DFT results

O-site F in amorphous Ga-Zn mixed oxide ([Ga]:[Zn] = 5:1), O site, first shell in the undefected cell: 2 Ga at 1.90, 1.92 Å + 2 Zn at 2.01, 2.12 Å by HISS (remark: a learned potential made the glass; not checked against measurements; one site in one model; includes a lasting rearrangement of the glass) => ΔE_rxn of O vacancy filling (½F2 reference, charge 0 → +1, E_F = E_C, negative when favored) -4.28 eV, ΔE_rxn of O vacancy filling (½F2 reference, charge +2 → +1, E_F = E_C, negative when favored) -6.86 eV
O-site F in amorphous Ga-Zn mixed oxide ([Ga]:[Zn] = 1:5), on a host O site, original nearest neighbours Ga (1.80 Å), Ga (1.82 Å) and Zn (1.96 Å) by HSE (remark: a learned potential made the glass; not checked against measurements; one site in one model; includes a lasting rearrangement of the glass) => ΔE_rxn of O vacancy filling (½F2 reference, charge 0 → +1, E_F = E_C, negative when favored) -4.40 eV, ΔE_rxn of O vacancy filling (½F2 reference, charge +2 → +1, E_F = E_C, negative when favored) -6.03 eV